DFT results

Within r2SCAN+SOC, rhombohedral Zn2BaSi in R3m is found to have a density of states within about 0.2 eV of the Fermi level of 0.438 states/eV per atom and a mean Fermi velocity of 4.004 10⁵ m/s.
Within r2SCAN, trigonal SiP2O6F2 in P-3 is found to have a hole mass (harmonic mean over directions) of 2.622 m_e.
orthorhombic InNiSr in Pnma was studied in PBEsol, where its bulk modulus equals 56 GPa.
triclinic C10H12Cl2CuN4O2 in P-1 was studied in rVV10, where its net moment equals 0.03 μB per atom.
Within CHGNet 0.3.0+D3(BJ) (machine-learned potential), MgZnSSe in R3m (-1% biaxial strain in the (10-10) plane) is found to have a volume of 22.5 Å³ per atom.
Ti8Cr in I4/mmm was studied in r2SCAN, where its density of states within about 0.2 eV of the Fermi level equals 1.699 states/eV per atom.
Within r2SCAN, monoclinic SnZrSr2O6 in C2/m (at the lattice parameters of Sr2ZrTiO6) is found to have a bulk modulus of 203 GPa.
Within r2SCAN, tetragonal Na2K3Br5 in I4/mmm is found to have a mean electron mass of 0.38 electron masses.
Within RPA@r2SCAN, cubic SnRhHfLi in F-43m (remark: doubtful: it includes the strain energy of another functional's geometry) is found to have an energy of formation of -0.78 eV per atom.
Within PET-MAD-S 1.6 (machine-learned potential), Ta3W2Mo3 in Imm2 (+0.5% biaxial strain in the (010) plane) is found to have an energy relative to the unstrained cell of 0.735 meV/atom and a mean in-plane stress, positive in tension of 1.484 GPa.
Within non-SCC DFTB (tight binding), tetragonal silicon dioxide in I41/amd (+1% axial strain in the [100] direction) is found to have an energy relative to the unstrained cell of 0.662 meV/atom and a uniaxial stress, positive in tension of 1.123 GPa.
Within PBEsol, MoCoPt2 in P4/mmm is found to have a net moment of 0.30 μB per atom.
Within LDA, orthorhombic AgH2OCl in Pmma (under biaxial strain of +2% in the (001) plane) is found to have a theoretical smallest direct gap of 1.300 eV.
Within MS0, hexagonal TiZr3Sb2As2 in P-6m2 (P3m1 ordering, 15% unlike pairs) (remark: doubtful: it includes the strain energy of another functional's geometry) is found to have an energy relative to the P3m1 order with 20% unlike pairs of 0.699 meV/atom.
Within PBEsol, B8 beryllium selenide (at 8 GPa) is found to have a volume of 13.5 Å³ per atom.
monoclinic La4GeAsSe2 in P2/m was studied in OFR2, where its density of states within about 0.2 eV of the Fermi level equals 0.284 states/eV per atom.